bare Cu(111) versus amorphous Si3N4 with 4.3 NH2 and 4.3 NH per nm², initial uptake of HfCl4 after the inhibitor pivalic acid (100 Pa; a full layer wherever it stays), precursor at 10 Pa
functional: transition-state theory on rev-vdW-DF2//r²SCAN+rVV10 (no better than guessing on published processes)
remark: this method missed its lab check on sticking probabilities; first steps on ideal surfaces, not a film's selectivity; one patch of a glass that a learned potential made; the limits are for a further step that takes 1 s or no time; the slab has a lower form; this approach missed its lab check on selectivity; uptake on Cu(111) is rough; uptake on Si3N4 may be too low
lower bound on log10 of the ratio of uptake rates, Cu(111) to Si3N4, at 150 °C: 29.1
lower bound on log10 of the ratio of uptake rates, Cu(111) to Si3N4, at 250 °C: 23.8
lower bound on log10 of the ratio of uptake rates, Cu(111) to Si3N4, at 350 °C: 20.2
upper bound of log_10(r_Cu(111)/r_Si3N4), r = uptake rate, at 150 °C: 36.4
upper bound of log_10(r_Cu(111)/r_Si3N4), r = uptake rate, at 250 °C: 30.0
upper bound of log_10(r_Cu(111)/r_Si3N4), r = uptake rate, at 350 °C: 25.6